Simulation summary

According to r2SCAN, interstitial O near the interface of Al2O3 on cation-terminated In0.5Ga0.5As(001) (5.8 Å into the amorphous Al2O3 from interface 1, the upper cation-terminated (001) face of In0.5Ga0.5As against Al2O3, bonded to 2 Al + 1 O at charge 0, bonded to 3 Al at charge -2) (remark: one site in one model; shallow levels aren't counted; includes a wider rearrangement of the stack) has a charge state stable throughout the band gap of In0.5Ga0.5As of -2 e.